First-principles data

1. TiZnBi intermetallic, slab model of the (001) surface, film thickness ca. 14 Å, Miller indices {001} referred to the underlying tetragonal lattice: HSE03+SOC calculated bandgap energy 0.00 eV
2. CoPt5Ni4 (space group P4/mmm), (110) surface, 3.8 Å film: AM05 calculated bandgap energy 0.00 eV
3. tetragonal calcium palladium silver silicide CaPdAgSi2 (100) surface (space group I-4m2, No. 119), film thickness 6.3 Å: r2SCAN meta-GGA calculated bandgap energy 0.00 eV
4. orthorhombic tin mercury selenide SnHg3Se4 (space group Pmn21, No. 31): r2SCAN meta-GGA calculated bandgap energy 0.81 eV
5. CeCoGe3, (100) film, about 11 Å thick: HSE06 hybrid DFT calculated bandgap energy 0.00 eV
6. cubic MgScRhPd intermetallic (space group F-43m, No. 216), (110) facet, film thickness 6.7 Å: HISS calculated bandgap energy 0.00 eV
7. Zn4SSeTe2 (space group I-42m): M05-2X calculated bandgap energy 4.22 eV
8. V5Al2 (space group C2/m): HSE06 hybrid DFT calculated bandgap energy 0.00 eV
9. monoclinic Mo3WP6As2 (space group Cm, No. 8): PBEsol+DMFT calculated bandgap energy 0.00 eV
10. tetragonal zirconium palladium antimonide Zr3Pd4Sb4 (space group I-42m, No. 121): M06-SX calculated bandgap energy 0.90 eV
11. hexagonal hafnium tantalum boride HfTaB4 (11-20) surface (space group P6/mmm, No. 191), film thickness 7.8 Å: GGA-PBEsol calculated bandgap energy 0.00 eV
12. tetragonal FePdOTe (space group P4/nmm, No. 129): BEEF-vdW calculated bandgap energy 0.00 eV
13. monoclinic Mo2TiS5Se (space group Cm, No. 8), two-dimensional (2D) nanosheet, 1-layer slab: HSE06+D3(BJ) calculated bandgap energy 0.62 eV
14. rhombohedral SbSeCl (space group R-3m, No. 166), two-dimensional (2D) nanosheet, 2L: HSE12+SOC calculated bandgap energy 1.94 eV
15. monoclinic Zr8CN2 (010) surface (space group C2/m, No. 12), film thickness 7.7 Å: r2SCAN meta-GGA calculated bandgap energy 0.00 eV
16. trigonal titanium tin oxide Ti6Sn2O (space group P-3m1, No. 164): HSE06 hybrid DFT calculated bandgap energy 0.00 eV